1. clean monoclinic WO3(001), ordered monolayer of the phosphonic acid C4H11O3P (R-PO(OH)2 → RPO3H* + H*, R = butyl, H* on a surface anion), coverage 3.69 molecules nm⁻², 2 per surface cell: r2SCAN+rVV10 on rev-vdW-DF2 geometries (remark: not checked against measurements; protons moved, so the layer isn't quite the equation's product) reaction energy per molecule (from the uncoated surface and the gas, negative if favourable) -2.33 eV
2. bare Co(0001) surface, reaction WF6 → WF5* + F*, A = 0.84 nm², P = 10 Pa: transition-state theory on r2SCAN+rVV10 (remark: this method missed its lab check on sticking probabilities; a higher saddle may lie on the way) Arrhenius activation energy of the reaction from the adsorbed state (250 °C) 0.09 eV, log10 of the prefactor of the reaction from the adsorbed state in s⁻¹ (250 °C) 12.9, log10 of the rate constant of the reaction from the adsorbed state in s⁻¹ (250 °C) 12.0, log10 of the reverse rate constant in s⁻¹ (250 °C) 7.4, log10 of the forward rate per site in s⁻¹, ignoring the reverse reaction (250 °C) 4.1
3. the gas-phase protolysis Ru(EtCp)2 + HCl → Ru(EtCp)Cl + EtCpH, EtCpH: 1-ethylcyclopentadiene: r2SCAN-D4//ωB97X-D3(BJ) (remark: the same calculation in ωB97M-V missed its lab check on activation energies; the saddle lies below the separated products) activation enthalpy at 298 K (from separated reactants, singlet path) 111.3 kJ/mol
4. the reaction HCO* → CH* + O* on Rh(111) precovered with 4.0 C per nm², 1.01 nm² cell: harmonic transition-state theory on RPBE//rev-vdW-DF2 (remark: the layer rearranges into a higher form than its reference, and a lower one may exist) log10 of the forward rate constant in s⁻¹ (200 °C) -3.7, log10 of the forward rate constant in s⁻¹ (300 °C) -0.8, log10 of the forward rate constant in s⁻¹ (400 °C) 1.2, log10 of the backward rate constant in s⁻¹ (300 °C, per site at unit coverages) -0.1
5. gaseous AlF(NH2)2, name: diamidofluoroaluminium: r2SCAN-D4//ωB97X-D3(BJ) (remark: this method's mean absolute error is over its lab check's limit) vertical ionization energy 9.20 eV
6. conversion of adsorbed MoCl5 and adsorbed boron into adsorbed MoCl4 and adsorbed BCl on Mo(321): optB88-vdW//rev-vdW-DF2 (remark: the same calculation in rev-vdW-DF2 missed its lab check; the barrier may be far too high, as the path may not begin at the reactant's lowest pose; further bonds break past the saddle) activation barrier from the separately adsorbed reactants 1.17 eV
7. amorphous InGaZnO4 (cooled at 3 K/ps), Ga atom (bonded to 5 O; 3.96 Å from the defect) at an O vacancy holding one H (charge -1; as H on metal; the missing O was bonded to 1 In, 1 Ga and 2 Zn; nearest metals Ga at 1.7 Å, Zn at 1.9 Å, In at 2.4 Å, Zn at 2.5 Å and Ga at 3.5 Å): LAK on r2SCAN geometries (remark: such values missed their lab check; a learned potential made the glass; it may ionize in a larger cell; metals trap two of the electrons, and in HSE06 such forms are almost never as stable as charge +1) quadrupole coupling C_Q of ⁷¹Ga 15.7 MHz
8. a single Ag adatom at a B step (with a triangular microfacet) of Cu(111): RPBE (remark: the same calculation in r2SCAN+rVV10 missed its lab check on metal adatoms) adsorption energy at the step's foot, from the free atom (negative if bound) -2.186 eV
9. hcp Ru (10-13)[1-210] symmetric tilt grain boundary containing Mo, one solute per 0.67 nm² of GB, occupying the most loosely packed Ru site: r²SCAN (remark: this method missed its lab check) segregation energy from a substitutional site in bulk Ru (negative if bound) -0.27 eV
10. zinc-blende gallium monophosphide (No. 216), interstitial arsenic: HSE06 (remark: a lower state may be missing; a charge may not be stable; a further charge may be stable; the guest may have taken a host atom's site; this method missed its lab check) highest stable charge 3 e
11. otherwise clean Si(001)-2×1 with one Ga atom replacing the atom at the nearest equivalent top site not bonded to the site, reaction Cl* + H* → HCl(g) (recombinative desorption) at neighbouring atoms of two dimers in one row (Si-Cl and Si-H), surface supercell of 2.36 nm²: transition-state theory on r2SCAN+rVV10 (remark: this method missed its lab check on barriers; the products lie above the transition state; the saddle may be that of another motion) log10 of the rate constant of crossing the barrier in s⁻¹ (400 °C) -4.1, log10 of the rate constant of crossing the barrier in s⁻¹ (600 °C) 0.2, log10 of the rate constant of crossing the barrier in s⁻¹ (800 °C) 3.0, log10 of the rate constant of crossing the barrier in s⁻¹ (1000 °C) 4.9
12. polar orthorhombic (Pca21) Hf0.5Zr0.5O2 with Sr on 6.25% of the cation sites and compensating vacancies on 3.12% of the O sites, (111) film at +2% biaxial strain, one quasi-random Hf15Zr15Sr2O62 cell: r2SCAN+rVV10 mean Bader charge of Sr 1.60 e, mean Bader charge of Hf 2.72 e, mean Bader charge of Zr 2.68 e, mean Bader charge of O -1.36 e
13. wurtzite indium mononitride (No. 186), substitutional germanium impurity at the indium site, charge state +1, free-carrier scattering neglected, defect concentration 1 × 10²⁰ cm⁻³: HSE06 (partly with r2SCAN force constants) + T-matrix and Boltzmann transport (remark: the same calculation in r2SCAN missed its lab check on dopants that give free carriers; the defect's scattering is probably a little low) mean phonon-defect scattering rate (0.5 THz) 0.0094 ns⁻¹, mean phonon-defect scattering rate (1 THz) 0.15 ns⁻¹, mean phonon-defect scattering rate (1.5 THz) 0.80 ns⁻¹, mean phonon-defect scattering rate (2 THz) 2.7 ns⁻¹, mean phonon-defect scattering rate (3 THz) 25 ns⁻¹, mean phonon-defect scattering rate (4 THz) 50 ns⁻¹
14. amorphous Si3N4 network, reaction Si-N + HF → Si-F + H-N of one molecule with one Si-N bond, 3 typical bonds, averaged: rev-vdW-DF2 on r2SCAN+rVV10 geometries (remark: the same calculation in r2SCAN+rVV10 missed its lab check on reaction energies; a learned potential made the glass; many such bonds gave no path; at some sites the attacked bond doesn't fully break) reaction energy (from the free gas and the empty glass, negative if favourable) 0.17 eV
15. ruthenium monoaluminide (No. 221), self-supporting film (orientation (110), thickness 1.05 nm), thickness: 5 atomic layers, adsorbate: H (ordered, top side only), coverage: 7.9 atoms/nm²: r²SCAN (remark: this method missed its lab check on elements' work functions; magnetic here, unlike the bulk, perhaps spuriously) work function (mean of the top and bottom faces) 4.87 eV
16. amorphous form of In2O3, O atom (bonded to 3 In; 3.95 Å from the defect) (the higher in coupling of 2 such) at interstitial H (charge +1; as a hydroxyl; nearest metals In at 2.6 Å, In at 2.6 Å, In at 2.7 Å, In at 3.1 Å and In at 3.3 Å): LAK on r2SCAN geometries (remark: such values missed their lab check; a learned potential made the glass) quadrupole coupling C_Q of ¹⁷O 4.73 MHz